Computed values

Q: What does LDA give for a tin-for-gallium substitution (Sn_Ga) in NbCr4Ga (space group F-43m, #216) (1 in 4)?
A: The density of states within about 0.4 eV of the Fermi energy is 0.668 states/eV per atom.

Q: What does BEEF-vdW give for a ruthenium-for-rhodium substitution (Ru_Rh) (next to 8 Mg and 4 Rh) in Mg2WRh3 (space group P4/mmm, #123) (1 in 12)?
A: The substitution energy is 1.41 eV.

Q: What does r2SCAN give for a neutral Si vacancy in V5Ga2Si (space group Fmmm) (32-atom cell, from the pure elements)?
A: The ΔEf is 4.66 eV.

Q: What does OFR2 give for Ag substituting for Pt in Y2Pt (space group Pnma) (1 in 8)?
A: The density of states within about 0.4 eV of the Fermi energy is 0.953 states/eV per atom.